First-principles data

With hybrid DFT (HSE06), we obtain for C18H4I4N4S4 (space group P-1) (at 2 GPa) a calculated smallest valence-to-conduction band gap at the same k-point of 2.039 eV.
Calculations on TlGaF$_6$ (space group R$\bar{3}$) with revM06 yield a calculated band gap E$_g$ of 7.29 eV.
Calculations on TaCo$_2$Ga (space group P4/mmm) with RPA@PBEsol (remark: doubtful: it includes the strain energy of another functional's geometry) yield a ΔH$_f$ of -0.17 eV/atom.
Calculations on HfTaW2C4 (space group C2/m) with DFT (r2SCAN) yield a lattice parameter along the a axis of 10.40 Å, a lattice parameter b of 3.138 Å, a c of 5.491 Å, a density of 14.56 g/cm³, an average nearest-neighbor distance of 2.183 Å and a β (conventional cell) of 99.40 °.
Calculations on NiAuSn8 (space group C222) (-1% biaxial strain in the (001) plane) with DFT (PBEsol) yield a DOS near E$_F$ (about ±0.2 eV) of 0.388 states/eV per atom and a mean in-plane normal stress in the tension-positive convention of -1.510 GPa.
With HSEsol, we obtain for HfNb$_2$P (space group Cmcm) a DOS near E$_F$ (about ±0.2 eV) of 0.312 states/eV per atom.
Calculations on Rh3Mg2In (space group P4/mmm) with DFT (r2SCAN) yield a density of 8.522 g/cm³, an average nearest-neighbor distance of 2.703 Å, a lattice parameter along the a axis of 3.138 Å, a c of 9.343 Å and an average distance from the Mg site to its 14 nearest neighbors of 2.881 Å.
With DFT (r2SCAN), we obtain for AgBr6K2Mn (space group C2/m, #12) (ferromagnetic) a largest local spin magnetic moment μ$_{spin}$ of 4.130 μ_B.
With MACE-MPA-0 (machine-learned potential), we obtain for FeCo$_2$Sn (space group P4/mmm) (-1.6% equibiaxial strain in (001)) a strain energy of 2.902 meV atom⁻¹ and a mean in-plane normal stress in the tension-positive convention of -2.038 GPa.
Calculations on MnFe$_4$Al$_3$ (space group P4/mmm) with hybrid DFT (HSE06) (remark: doubtful: it relaxed to a cell whose proportions differ from the given one's by over 8%) yield a ΔH$_f$ of -0.10 eV/atom.
Calculations on TaRu$_3$ (space group I4/mmm) (constrained to the TaAl$_3$ lattice) with WC yield a DOS near E$_F$ (about ±0.2 eV) of 1.260 states/eV per atom and an avg. Fermi velocity v$_F$ of 3.610 10⁵ m/s.
With hybrid DFT (HSE06), we obtain for Au$_3$Cu$_3$Sn$_2$ (space group Pmmm) an atomic volume of 16.8 Å³/atom.
Calculations on RuPt$_4$NiSi$_4$ (space group Amm2) (+1% uniaxial strain parallel to [100]) with DFT (PBEsol) yield a DOS near E$_F$ (about ±0.2 eV) of 0.468 states/eV per atom, a strain energy of 0.807 meV atom⁻¹ and a σ (uniaxial, tension positive) of 1.839 GPa.
With SevenNet-l3i5 (machine-learned potential), we obtain for Rh$_3$Pt$_2$Ni (space group P3m1) (remark: not the ground state) a ΔH$_f$ of 0.02 eV/atom.
With DFT (LDA), we obtain for CoNiInSb (space group Pmma) (-3% equibiaxial strain in (100)) a DOS near E$_F$ (about ±0.2 eV) of 0.620 states/eV per atom, a largest local spin magnetic moment μ$_{spin}$ of 0.000 μ_B, a strain energy of 12.61 meV atom⁻¹ and a mean in-plane normal stress in the tension-positive convention of -4.859 GPa.
With hybrid DFT (HSE06), we obtain for Mn6ZnGeN2 (space group P4/mmm) a magnetization M of 0.77 Bohr magnetons per atom.